Simulation summary

Formula	Case	Functional	Remark	Result
amorphous In-Ga-Zn oxide (In:Ga:Zn = 5:1:6)	O atom (bonded to 2 In, 1 Ga and 1 Zn; 3.28 Å from the defect) at interstitial H (charge +1; as a hydroxyl; nearest metals In at 2.5 Å, In at 2.6 Å, In at 2.7 Å, Ga at 2.7 Å and Zn at 3.0 Å)	DFT (r2SCAN)	such values missed their lab check; a learned potential made the glass	¹⁷O quadrupole coupling constant (C_Q) -2.23 MHz; asymmetry ηQ of the quadrupole coupling tensor 0.44
amorphous In-Ga-Zn oxide (In:Ga:Zn = 1:4:1)	O atom (bonded to 2 Ga; 2.91 Å from the defect) at an O vacancy (charge 0; the missing O was bonded to 2 Ga and 1 Zn; nearest metals Ga at 1.5 Å, Ga at 1.6 Å, Zn at 2.7 Å, Ga at 3.0 Å and Ga at 3.5 Å)	HSE06 on r2SCAN geometries	such values missed their lab check; a learned potential made the glass	¹⁷O quadrupole coupling constant (C_Q) -5.19 MHz
amorphous In-Zn oxide (In:Zn = 1:2)	O atom (bonded to 2 In and 2 Zn at 1.95 to 2.19 Å), defect-free, quenched sample 4	HSE06 on r2SCAN geometries	such values missed their lab check; a learned potential made the glass	¹⁷O quadrupole coupling constant (C_Q) 5.18 MHz
amorphous In-Zn-O with In:Zn = 1:5	O atom (bonded to 1 In and 3 Zn at 1.96 to 2.23 Å), defect-free, quenched sample 3	HSE06 on r2SCAN geometries	such values missed their lab check; a learned potential made the glass	¹⁷O quadrupole coupling constant (C_Q) -2.95 MHz
Ga2O3 in the amorphous state	O atom (bonded to 3 Ga; 3.52 Å from the defect) at interstitial H (charge +1; as a hydroxyl; nearest metals Ga at 2.4 Å, Ga at 2.5 Å, Ga at 2.8 Å, Ga at 3.0 Å and Ga at 3.1 Å)	LAK on r2SCAN geometries	such values missed their lab check; a learned potential made the glass; includes a lasting rearrangement of the glass	¹⁷O quadrupole coupling constant (C_Q) 5.64 MHz
amorphous Ga-Zn-O with Ga:Zn = 1:2	O atom (bonded to 1 Ga and 3 Zn; 3.38 Å from the defect) at interstitial H (charge -1; as a hydroxyl; nearest metals Ga at 2.3 Å, Zn at 2.4 Å, Ga at 2.6 Å, Ga at 2.7 Å and Zn at 2.8 Å)	HSE06 on r2SCAN geometries	such values missed their lab check; a learned potential made the glass; it may ionize in a larger cell; metals trap two of the electrons, and in HSE06 such forms are almost never as stable as charge +1	¹⁷O quadrupole coupling constant (C_Q) -2.91 MHz
a-In–Ga–Zn–O with cation ratio In:Ga:Zn = 2:3:1	O atom (bonded to 1 In and 3 Ga at 1.84 to 2.43 Å), defect-free, quenched sample 6	HSE06 on r2SCAN geometries	such values missed their lab check; a learned potential made the glass	¹⁷O quadrupole coupling constant (C_Q) -3.34 MHz
a-In–Ga–Zn–O with cation ratio In:Ga:Zn = 2:1:1	O atom (bonded to 3 In and 1 Ga; 2.92 Å from the defect) at two interstitial H from a split H2 (charge 0; as one H on metal and a hydroxyl; the metals nearest to either H are In at 1.7 Å, Zn at 2.5 Å, Ga at 2.6 Å, In at 2.6 Å and Ga at 3.0 Å)	DFT (r2SCAN)	such values missed their lab check; a learned potential made the glass; the structure isn't a minimum in HSE06	¹⁷O quadrupole coupling constant (C_Q) 1.32 MHz; asymmetry ηQ of the quadrupole coupling tensor 0.37
amorphous Ga-Zn-O with Ga:Zn = 5:1	O atom (bonded to 4 Ga at 1.88 to 2.04 Å), defect-free, quenched sample 3	DFT (r2SCAN)	such values missed their lab check; a learned potential made the glass; the sign means little, as η is near 1	¹⁷O quadrupole coupling constant (C_Q) 2.69 MHz; asymmetry ηQ of the quadrupole coupling tensor 0.92
amorphous In-Ga oxide (In:Ga = 1:2)	O atom (bonded to 1 In and 2 Ga at 1.85 to 2.09 Å), defect-free, quenched sample 7	DFT (r2SCAN)	such values missed their lab check; a learned potential made the glass	¹⁷O quadrupole coupling constant (C_Q) 6.14 MHz; asymmetry ηQ of the quadrupole coupling tensor 0.41
amorphous In-Ga-Zn oxide (In:Ga:Zn = 3:1:1)	O atom (bonded to 4 In at 2.12 to 2.31 Å), defect-free, quenched sample 7	HSE06 on r2SCAN geometries	such values missed their lab check; a learned potential made the glass	¹⁷O quadrupole coupling constant (C_Q) 3.18 MHz
amorphous InGaZnO4 of low density (5.53 g/cm³)	O atom (bonded to 2 In and 1 Ga; 3.16 Å from the defect) at two interstitial H from a split H2 (charge 0; as one H on metal and a hydroxyl; the metals nearest to either H are Zn at 1.6 Å, Ga at 2.4 Å, Zn at 2.5 Å, Ga at 2.6 Å and Zn at 2.7 Å)	LAK on r2SCAN geometries	such values missed their lab check; a learned potential made the glass	¹⁷O quadrupole coupling constant (C_Q) 4.88 MHz
amorphous Ga-Zn-O with Ga:Zn = 2:1	O atom (bonded to 2 Ga and 2 Zn at 1.87 to 2.23 Å), defect-free, quenched sample 7	DFT (r2SCAN)	such values missed their lab check; a learned potential made the glass	¹⁷O quadrupole coupling constant (C_Q) -3.75 MHz; asymmetry ηQ of the quadrupole coupling tensor 0.52
a-In–Ga–Zn–O with cation ratio In:Ga:Zn = 1:2:1	O atom (bonded to 1 In, 1 Ga and 1 Zn; 3.86 Å from the defect) at interstitial H (charge -1; as H on metal; nearest metals Ga at 1.6 Å, Ga at 2.7 Å, Zn at 2.7 Å, Zn at 3.0 Å and Zn at 3.3 Å)	LAK on r2SCAN geometries	such values missed their lab check; a learned potential made the glass; usually not the lowest form at this charge	¹⁷O quadrupole coupling constant (C_Q) 4.57 MHz
amorphous In-Zn oxide (In:Zn = 2:1)	O atom (bonded to 2 In and 2 Zn; 3.13 Å from the defect) at an O vacancy holding one H (charge +1; as H on metal; the missing O was bonded to 4 In; nearest metals In at 2.1 Å, In at 2.2 Å, In at 2.4 Å, In at 2.8 Å and Zn at 3.7 Å)	HSE06 on r2SCAN geometries	such values missed their lab check; a learned potential made the glass; the structure isn't a minimum in HSE06; the sign means little, as η is near 1	¹⁷O quadrupole coupling constant (C_Q) 1.90 MHz
amorphous In-Ga-O with In:Ga = 1:5	O atom (bonded to 1 In and 2 Ga; 2.31 Å from the defect) at interstitial H (charge -1; as a hydroxyl; nearest metals Ga at 2.5 Å, In at 2.7 Å, Ga at 2.7 Å, Ga at 2.9 Å and Ga at 2.9 Å)	LAK on r2SCAN geometries	such values missed their lab check; a learned potential made the glass; metals trap two of the electrons, and in HSE06 such forms are almost never as stable as charge +1	¹⁷O quadrupole coupling constant (C_Q) 5.02 MHz
amorphous In-Ga-O with In:Ga = 3:1	O atom (bonded to 3 In and 1 Ga; 3.91 Å from the defect) at interstitial H (charge +1; as a hydroxyl; nearest metals In at 2.6 Å, Ga at 2.6 Å, Ga at 2.7 Å, In at 2.9 Å and In at 2.9 Å)	LAK on r2SCAN geometries	such values missed their lab check; a learned potential made the glass	¹⁷O quadrupole coupling constant (C_Q) -1.95 MHz
amorphous In-Ga-Zn oxide (In:Ga:Zn = 3:2:1)	O atom (bonded to 1 In and 2 Ga at 1.85 to 2.17 Å), defect-free, quenched sample 7	DFT (r2SCAN)	such values missed their lab check; a learned potential made the glass	¹⁷O quadrupole coupling constant (C_Q) 5.37 MHz; asymmetry ηQ of the quadrupole coupling tensor 0.20
In2O3 in the amorphous state	O atom (bonded to 4 In; 2.66 Å from the defect) at an O vacancy holding one H (charge -1; as H on metal; the missing O was bonded to 3 In; nearest metals In at 1.7 Å, In at 1.9 Å, In at 2.2 Å, In at 3.3 Å and In at 3.7 Å)	HSE06 on r2SCAN geometries	such values missed their lab check; a learned potential made the glass; the structure isn't a minimum in HSE06; it may ionize in a larger cell; metals trap two of the electrons, and in HSE06 such forms are almost never as stable as charge +1	¹⁷O quadrupole coupling constant (C_Q) 1.78 MHz
amorphous In-Ga-Zn oxide (In:Ga:Zn = 2:1:2)	O atom (bonded to 2 In and 1 Ga at 1.83 to 2.15 Å) (the higher in coupling of 2 such), defect-free, quenched sample 7	DFT (r2SCAN)	such values missed their lab check; a learned potential made the glass	¹⁷O quadrupole coupling constant (C_Q) 5.66 MHz; asymmetry ηQ of the quadrupole coupling tensor 0.34
amorphous In-Ga-Zn oxide (In:Ga:Zn = 1:1:2)	O atom (bonded to 2 In and 2 Zn; 3.70 Å from the defect) at an O vacancy (charge +2; the missing O was bonded to 2 In and 2 Zn; nearest metals Zn at 2.3 Å, In at 2.3 Å, In at 2.3 Å, Zn at 2.8 Å and Zn at 3.2 Å)	DFT (r2SCAN)	such values missed their lab check; a learned potential made the glass	¹⁷O quadrupole coupling constant (C_Q) 2.86 MHz; asymmetry ηQ of the quadrupole coupling tensor 0.71
amorphous In-Zn-O with In:Zn = 5:1	O atom (bonded to 2 In and 2 Zn; 2.91 Å from the defect) at an O vacancy holding two H (charge +2; as one H on metal and a hydroxyl; the missing O was bonded to 3 In; nearest metals In at 2.0 Å, In at 2.1 Å, In at 2.3 Å, Zn at 3.4 Å and In at 3.6 Å)	LAK on r2SCAN geometries	such values missed their lab check; a learned potential made the glass	¹⁷O quadrupole coupling constant (C_Q) 2.51 MHz
a-In–Ga–Zn–O with cation ratio In:Ga:Zn = 4:1:1	O atom (bonded to 4 In; 3.91 Å from the defect) at interstitial H (charge -1; as a hydroxyl; nearest metals In at 2.5 Å, In at 2.5 Å, Zn at 2.5 Å, In at 2.8 Å and In at 3.0 Å)	HSE06 on r2SCAN geometries	such values missed their lab check; a learned potential made the glass; metals trap two of the electrons, and in HSE06 such forms are almost never as stable as charge +1; includes a lasting rearrangement of the glass	¹⁷O quadrupole coupling constant (C_Q) 2.15 MHz
amorphous In-Ga-Zn oxide (In:Ga:Zn = 1:3:6)	O atom (bonded to 2 Ga and 1 Zn; 2.06 Å from the defect) at an O vacancy (charge +2; the missing O was bonded to 1 In, 1 Ga and 2 Zn; nearest metals Ga at 2.2 Å, Zn at 2.2 Å, Zn at 2.3 Å, In at 2.5 Å and Zn at 2.9 Å)	DFT (r2SCAN)	such values missed their lab check; a learned potential made the glass	¹⁷O quadrupole coupling constant (C_Q) 4.91 MHz; asymmetry ηQ of the quadrupole coupling tensor 0.54
amorphous In-Ga-O with In:Ga = 1:1	O atom (bonded to 3 In and 1 Ga at 1.99 to 2.26 Å) (the lower in coupling of 2 such), defect-free, quenched sample 6	DFT (r2SCAN)	such values missed their lab check; a learned potential made the glass	¹⁷O quadrupole coupling constant (C_Q) -1.94 MHz; asymmetry ηQ of the quadrupole coupling tensor 0.30
amorphous In-Ga-Zn oxide (In:Ga:Zn = 10:1:1)	O atom (bonded to 4 In; 2.98 Å from the defect) at an O vacancy with one H 2.1 Å away (charge -1; as H on metal; the missing O was bonded to 3 In and 1 Zn; the metals nearest to the vacant site are In at 1.6 Å, In at 1.8 Å, Zn at 2.4 Å, In at 2.8 Å and In at 3.5 Å)	LAK on r2SCAN geometries	such values missed their lab check; a learned potential made the glass; it may ionize in a larger cell; metals trap two of the electrons, and in HSE06 such forms are almost never as stable as charge +1; the sign means little, as η is near 1	¹⁷O quadrupole coupling constant (C_Q) -1.35 MHz
amorphous Ga-Zn-O with Ga:Zn = 1:5	O atom (bonded to 1 Ga and 2 Zn; 3.95 Å from the defect) at interstitial H (charge +1; as a hydroxyl; nearest metals Zn at 2.4 Å, Zn at 2.4 Å, Zn at 2.5 Å, Zn at 2.6 Å and Zn at 2.8 Å)	HSE06 on r2SCAN geometries	such values missed their lab check; a learned potential made the glass; includes a lasting rearrangement of the glass	¹⁷O quadrupole coupling constant (C_Q) 4.58 MHz
amorphous In-Zn-O with In:Zn = 1:1	O atom (bonded to 4 In; 2.62 Å from the defect) at interstitial H (charge -1; as H on metal; nearest metals In at 1.9 Å, In at 2.0 Å, In at 2.6 Å, In at 3.2 Å and In at 3.5 Å)	DFT (r2SCAN)	such values missed their lab check; a learned potential made the glass; usually not the lowest form at this charge	¹⁷O quadrupole coupling constant (C_Q) -2.47 MHz; asymmetry ηQ of the quadrupole coupling tensor 0.68
a-In–Ga–Zn–O with cation ratio In:Ga:Zn = 1:1:4	O atom (bonded to 1 Ga and 3 Zn; 3.81 Å from the defect) at interstitial H (charge -1; as H on metal; nearest metals Zn at 1.8 Å, Ga at 1.8 Å, Zn at 2.2 Å, Zn at 2.5 Å and Zn at 2.7 Å)	LAK on r2SCAN geometries	such values missed their lab check; a learned potential made the glass; usually not the lowest form at this charge	¹⁷O quadrupole coupling constant (C_Q) -1.94 MHz
a-In–Ga–Zn–O with cation ratio In:Ga:Zn = 2:1:3	O atom (bonded to 1 Ga and 2 Zn; 3.47 Å from the defect) at interstitial H (charge -1; as H on metal; nearest metals In at 1.9 Å, In at 2.0 Å, In at 3.0 Å, Zn at 3.5 Å and Zn at 3.6 Å)	HSE06 on r2SCAN geometries	such values missed their lab check; a learned potential made the glass; usually not the lowest form at this charge; includes a lasting rearrangement of the glass	¹⁷O quadrupole coupling constant (C_Q) 4.46 MHz
amorphous Ga-Zn-O with Ga:Zn = 1:1	O atom (bonded to 2 Ga and 1 Zn at 1.84 to 2.03 Å), defect-free, quenched sample 8	DFT (r2SCAN)	such values missed their lab check; a learned potential made the glass	¹⁷O quadrupole coupling constant (C_Q) 5.46 MHz; asymmetry ηQ of the quadrupole coupling tensor 0.48
amorphous In-Ga-O with In:Ga = 2:1	O atom (bonded to 3 Ga at 1.86 to 2.07 Å), defect-free, quenched sample 5	DFT (r2SCAN)	such values missed their lab check; a learned potential made the glass	¹⁷O quadrupole coupling constant (C_Q) -4.16 MHz; asymmetry ηQ of the quadrupole coupling tensor 0.51